HSE06 at r2SCAN's lattice predicts that the O-Cl pair (O_i–Cl_C) in 4H-silicon carbide (polytype 4H, total charge Q = -1, local symmetry Cs) (remark: further local modes may be missing) has a mean separation of the defect's oxygen atom from 2 neighbouring silicon atoms of 1.693 Å. HSE06 at r2SCAN's lattice predicts that the O-N pair (O_i–N_Si) in silicon (charge state +1, Cs symmetry) has a mean bond length d_O–Si from the defect O to its 2 nearest Si atoms (64-atom host supercell, 1×1×1 k-mesh) of 1.623 Å and a mean bond length d_N–Si from the defect N to its 2 nearest Si atoms (64-atom host supercell, 1×1×1 k-mesh) of 1.946 Å.